We ran optB88-vdW on HfWTi2C4 (space group Pmmm) (remark: doubtful: it includes the strain energy of another functional's geometry) and found that its heat of formation is -0.78 eV per atom.
We ran PET-OMat-S (machine-learned potential) on orthorhombic Al2 Cd3 Ga1 Ir6 (space group Cmmm, no. 65) and found that its G_Hill is 83.43 GPa, its modulus of elasticity (Hill average) is 217.2 GPa, its Γ-point frequency of the computational cell's topmost phonon branch is 336.3 cm-1, its mixing enthalpy with respect to P4/mmm Ir2CdAl and P4/mmm Ir2CdGa is 0.643 meV per atom, its VRH Poisson's ratio is 0.301 and its aggregate compressional wave velocity VP is 4.513 km s⁻¹.
When tetragonal Cd4 Mg1 Te5 (space group I-4m2, no. 119) (under biaxial strain of -1% in the (001) plane) is calculated with DFT-HSE06 (remark: without LO-TO splitting), the ω_max(Γ) is 273 cm-1.
When rhombohedral Ga3 Mn1 Ru4 (space group R-3m, no. 166) is calculated with r2SCAN+rVV10 (remark: not the ground state), the cell volume per atom is 13.3 Å³ per atom.
We ran PET-OMat-S (machine-learned potential) on AgLi2PS4 (space group I-42m) (+6.75% shear strain between [100] and [001]) (remark: without LO-TO splitting) and found that its ω_max(Γ) is 511 cm-1.
When antiperovskite Ni3ZnC is calculated with SCAN, the DOS within ~0.2 eV of EF is 0.912 states/eV per atom.
When WSnS2Se2 (space group P-3m1) is calculated with r2SCAN+rVV10 (remark: without LO-TO splitting), the ω_max(Γ) is 377 cm-1.
We ran DFT-PBEsol on inverse Heusler Mn2RuSn (space group F-43m, no. 216) (under biaxial strain of -1% in the (111) plane) (remark: doubtful) and found that its cell volume per atom is 13.8 Å³ per atom.